First-principles data

crystal  symmetry  system  method  remark  dissolution energy of Fe with elemental bulk Fe and B as reference states [eV]
HfB2  P6/mmm  point defect Fe_B  DFT (r2SCAN)  not checked against measurements; may not be converged with the cell's size  4.34